Computed values

GaAlN₂ (space group Cm), (010) surface, d_slab = 7.9 Å / rev-vdW-DF2 / electron affinity 3.7 eV
Sn₃S₄Se₂, neutral tin vacancy in a sheet, calculated in a cell of 36 atoms / MS-PBEl (remark: doubtful) / electron affinity 4.9 eV
NiAs-type MgTe (space group P63/mmc), (11-20) surface, 10.5 Å film / hybrid DFT (HSE06) / electron affinity 4.0 eV
In₅AsSb₄ (space group I4̄), (100) surface, d_slab = 5.1 Å / hybrid DFT (HSE06) / electron affinity 4.1 eV
Pb₃SnSe₄ (space group I4/mmm), (100) surface, d_slab = 12.1 Å / DFT (LDA) / electron affinity 3.8 eV
Zn3STe2 (space group Imm2), (100) surface, 12.4 Å film / hybrid DFT (HSE06) / electron affinity 3.3 eV
Ga₃AlN₄ (space group Cm), (010) surface, d_slab = 6.3 Å / PBE0@PBE / electron affinity 3.1 eV
Sn₃S₅Se, phosphorus at the sulfur position (site 2 of 2) in a sheet, substituted fraction x = 1/20 / hybrid DFT (HSE06) (remark: doubtful) / electron affinity 6.3 eV
NbVO₅ (space group P2₁/m), (010) surface, d_slab = 5.5 Å / hybrid DFT (HSE06) / electron affinity 4.4 eV
Cd₄ZnS₄Se (space group Imm2), (100) surface, d_slab = 8.1 Å / DFT-PBEsol / electron affinity 4.3 eV
ScAgTe2 (space group R3m), (11-20) surface, 6.3 Å film / DFT-PBEsol / electron affinity 4.4 eV
Sn₂S₃Te, sheet / DFT (r2SCAN) / electron affinity 5.3 eV
GaBP₂ (space group P3m1), (112̄0) surface, d_slab = 3.5 Å / DFT (r2SCAN) / electron affinity 4.1 eV
LiAlO2 (space group I41/amd), (110) surface, 6.9 Å film / hybrid DFT (HSE06) / electron affinity 1.6 eV
Cd2Zn2S3Te (space group R3m), (11-20) surface, 4.0 Å film / GAM / electron affinity 3.4 eV
CaOBr, Te substituting for Br in a sheet, 1 in 8 / HISS (remark: doubtful) / electron affinity 5.7 eV